compound  case  method  shortest bond length between an C atom of the adsorbate and an Hf atom of the surface [Å]  shortest bond length between an Hf atom of the adsorbate and an O atom of the surface [Å]  shortest bond length between an N atom of the adsorbate and an Hf atom of the surface [Å]  shortest bond length between an H atom of the adsorbate and an Hf atom of the surface [Å]  largest Hf-N bond length change, adsorbed minus free molecule [Å]  largest Hf-C bond length change, adsorbed minus free molecule [Å]
HfCp(NMe2)3 adsorbed on bare monoclinic HfO2(-111)  coverage 0.76 per nm², intact  r²SCAN+rVV10  2.79  2.16  2.29  2.29  0.293  0.065